Computed values

ordered Mg0.5Hg0.5F2 (Cmmm), +1.6% biaxial strain in the (100) plane / DFT (PBE) / strain energy E_s: 3.763 meV per atom / avg. in-plane stress (+ = tension): 2.949 GPa
Li2SrSiO4 (P3121), +1.12% shear strain between [11-20] and [1-100] / rigid-ion Morse (force field) / strain energy E_s: 0.201 meV per atom / shear stress: 0.494 GPa
intermetallic CaMg9Co2 (P6/mmm), -1.6% uniaxial strain along [1-100] / CHGNet 0.3.0 (machine-learned potential) / strain energy E_s: 0.550 meV per atom / uniaxial stress σ (positive in tension): -0.472 GPa
BiSbTe2 (P3m1), +1.2% biaxial strain in the (0001) plane / PBE+D3(BJ) / strain energy E_s: 1.928 meV per atom / avg. in-plane stress (+ = tension): 0.794 GPa
ordered Hf0.5Zr0.5N (P-6m2), -3.6% biaxial strain in the (0001) plane / PET-MAD-S 1.6 (machine-learned potential) / strain energy E_s: 53.89 meV per atom / avg. in-plane stress (+ = tension): -22.49 GPa
Ga7P6As (Imm2), -2% uniaxial strain along [100] / MACE-MPA-0 (machine-learned potential) / strain energy E_s: 3.018 meV per atom / uniaxial stress σ (positive in tension): -2.276 GPa
ordered BaAl2As0.5P1.5 (P21), -1.5% uniaxial strain along [100], other dimensions held / PET-OMat-S (machine-learned potential) / strain energy E_s: 1.659 meV per atom / uniaxial stress σ (positive in tension): -1.387 GPa
lanthanum yttrium lutetium oxide La2YLuO6 (Pm), +3% uniaxial strain along [100], other dimensions held / MACE-MPA-0 (machine-learned potential) / strain energy E_s: 5.651 meV per atom / uniaxial stress σ (positive in tension): 3.966 GPa
NbMoSe3S (P3m1), +3% biaxial strain in the (0001) plane / r2SCAN+rVV10 (remark: doubtful: it includes the strain energy of another functional's geometry) / strain energy E_s: 4.074 meV per atom
gallium sulfide GaS (P-6m2), +1.5% biaxial strain in the (0001) plane / DFT-LDA / strain energy E_s: 3.846 meV per atom / avg. in-plane stress (+ = tension): 2.086 GPa
CdZnSn2O6 (R3), -0.8% biaxial strain in the (0001) plane / PET-OMAD-S (machine-learned potential) / strain energy E_s: 1.533 meV per atom / avg. in-plane stress (+ = tension): -2.536 GPa
ordered In0.25Ga0.5Sc0.25N (P-42m), -1% uniaxial strain along [100] / DFT (PBEsol) / strain energy E_s: 0.414 meV per atom / uniaxial stress σ (positive in tension): -0.928 GPa
In2CS (R3m), +2% biaxial strain in the (0001) plane / DFT-LDA / strain energy E_s: 9.243 meV per atom / avg. in-plane stress (+ = tension): 3.545 GPa
ordered Ga0.5Al0.5P (P-4m2), +2.4% biaxial strain in the (110) plane, other dimensions held / PET-OMAD-S (machine-learned potential) / strain energy E_s: 12.57 meV per atom / avg. in-plane stress (+ = tension): 3.942 GPa
manganese iron germanide Mn3Fe3Ge2 (P-6m2), -3% uniaxial strain along [0001] / CHGNet 0.3.0 (machine-learned potential) / strain energy E_s: 3.285 meV per atom / uniaxial stress σ (positive in tension): -2.936 GPa
InAlAsBi (Pmm2), +1.2% shear strain between [010] and [001] / MACE-MPA-0+D3(BJ) (machine-learned potential) / strain energy E_s: 0.283 meV per atom / shear stress: 0.251 GPa